Calculated properties

Q: What does SevenNet-0 (machine-learned potential) give for InCo (Pm-3m)?
A: The bulk modulus is 139 GPa.

Task: estimate the PET-OMat-S (machine-learned potential) result for SnFe3 (Pm-3n).
Answer: bulk modulus 116 GPa

Task: estimate the PET-OMat-S (machine-learned potential) result for TaTi2SiC4 (P3m1).
Answer: bulk modulus 177 GPa

Q: What does r2SCAN meta-GGA give for Sn4Ag2In (C2/m)?
A: The bulk modulus is 56 GPa.

Q: What does DFT (PBEsol) give for NaCs2P (P63/mmc) (keeping the Rb2NaP lattice)?
A: The bulk modulus is 24 GPa.

Q: What does SevenNet-l3i5 (machine-learned potential) give for NiRuZrHf (P4mm)?
A: The bulk modulus is 171 GPa.

Q: What does MACE-MPA-0 (machine-learned potential) give for Nb3TaC2N2 (P3m1)?
A: The bulk modulus is 336 GPa.

Task: estimate the SevenNet-0 (machine-learned potential) result for Pt14VNb (P-1).
Answer: bulk modulus 231 GPa

Task: estimate the PET-OMat-S (machine-learned potential) result for Ni2MnP (P4/mmm).
Answer: bulk modulus 161 GPa

Task: estimate the EAM (force field) result for NiW7 (Im-3m).
Answer: bulk modulus 268 GPa

Task: estimate the SevenNet-l3i5 (machine-learned potential) result for In2ZnTi (P4/mmm).
Answer: bulk modulus 72 GPa

Task: estimate the r2SCAN meta-GGA result for Mg3TaAu4 (P4/mmm).
Answer: bulk modulus 113 GPa

Q: What does DFT (PBEsol) give for Ag5ZrSc4 (P4/mmm)?
A: The bulk modulus is 97 GPa.

Task: estimate the SevenNet-0 (machine-learned potential) result for Mo3WN4 (C2/m).
Answer: bulk modulus 351 GPa

Experiment gives WS2 (P63/mmc) a bulk modulus of 61 GPa.
Q: What does GFN1-xTB (tight binding) give for 3R-tungsten disulfide (remark: doubtful: it relaxed to a cell whose proportions differ from the given one's by over 8%)?
A: The bulk modulus is 62 GPa.

Q: What does MACE-MPA-0 (machine-learned potential) give for GaMnSc2 (P4/mmm)?
A: The bulk modulus is 55 GPa.

Task: estimate the DFT (PBEsol) result for Cu3Pt4 (I4/mmm).
Answer: bulk modulus 233 GPa

Task: estimate the PET-MAD-S 1.6 (machine-learned potential) result for Ga4In3P6As (Cm).
Answer: bulk modulus 69 GPa

Task: estimate the DFT (PBEsol) result for YCaSe2 (R-3m).
Answer: bulk modulus 68 GPa

Task: estimate the DFT (PBEsol) result for CsH3Cd2S2O10 (C2/m) (on the lattice of CsH3Cu2S2O10).
Answer: bulk modulus 33 GPa

Task: estimate the HSE06 hybrid DFT result for NiTi7 (Im-3m).
Answer: bulk modulus 124 GPa

Task: estimate the SevenNet-l3i5 (machine-learned potential) result for Ce2STeH2 (P-3m1).
Answer: bulk modulus 71 GPa

Task: estimate the SevenNet-l3i5 (machine-learned potential) result for Hf3WCo2Ge3 (Amm2).
Answer: bulk modulus 169 GPa

Task: estimate the CHGNet 0.3.0 (machine-learned potential) result for potassium lanthanum sulfide (R-3m).
Answer: bulk modulus 35 GPa

Task: estimate the PET-OMat-S (machine-learned potential) result for Al3Mo3NbTi (Pmm2).
Answer: bulk modulus 161 GPa

Task: estimate the r2SCAN meta-GGA result for YW4Cu3O12 (Im-3).
Answer: bulk modulus 222 GPa

Task: estimate the PET-OMat-S (machine-learned potential) result for WBaSe3 (Pm-3m).
Answer: bulk modulus 70 GPa

Task: estimate the PET-OMat-S (machine-learned potential) result for In8Rh4Co2SrBa (P2/m).
Answer: bulk modulus 60 GPa

Q: What does BEEF-vdW give for SiSb4Se7 (P-3m1)?
A: The bulk modulus is 18 GPa.

Task: estimate the DFT (PBEsol) result for NiSrSeO6 (P312) (keeping the SrNiTeO6 lattice).
Answer: bulk modulus 80 GPa

Q: What does PET-OMat-S (machine-learned potential) give for SnNiRhCeSb (P4/nmm)?
A: The bulk modulus is 100 GPa.

Task: estimate the SevenNet-l3i5 (machine-learned potential) result for Fe3Al4 (I4/mmm) (remark: doubtful: the cell is unstable against strain in DFT).
Answer: bulk modulus 133 GPa